First-principles data

| formula | symmetry | theory | net magnetization [Bohr magnetons per atom] |
|---|---|---|---|
| VS2 | R-3m | r2SCAN+rVV10 | 0.33 |
| Cs3Sr2Ni8Ge8 | P4/mmm | r2SCAN+rVV10 | 0.00 |
| Pt5Te7 | P3m1 | r2SCAN+D4 | 0.00 |
| Ge2AsTe3I | R-3m | r2SCAN+D4 | 0.00 |
| Sr3LaTi4O12 | Im-3 | r2SCAN | 0.00 |
| MgBr2 | P42/nmc | r2SCAN+rVV10 | 0.00 |
| SrIrSn2 | Cmcm | rev-vdW-DF2 | 0.00 |
| Hf3C2N | P-3m1 | r2SCAN | 0.00 |
| Tl2Ti2O5 | Pbam | r2SCAN | 0.00 |
| Ni10Cu2Zn4N3 | I4/mmm | r2SCAN | 0.00 |
| KCu2PaSe4 | C2/m | r2SCAN | 0.00 |
| CuSO3F | C2/m | r2SCAN | 0.00 |
| ordered Zr0.25Ti0.75Ru | Im-3m | r2SCAN | 0.00 |
| V4Mn5Al | P4/m | r2SCAN | 0.42 |
| Mg5Tc2N8 | Pc | r2SCAN | 0.00 |
| Mg2SnSe4 | Fd-3m | r2SCAN+rVV10 | 0.00 |